Si(100)-(2×1), with one NH2 and one H on each dimer, and every NH2 on the same side of the row, B atom (bonded to 3 F, and to N of the surface) of intact adsorbed BF3, coverage 0.85 per nm² / r²SCAN+rVV10 / shortest bond length B-F: 1.37 Å / longest bond length B-F: 1.39 Å / bond length B-N (to the surface): 1.61 Å / height above the adsorbate-free surface's top heavy atom: 0.2 Å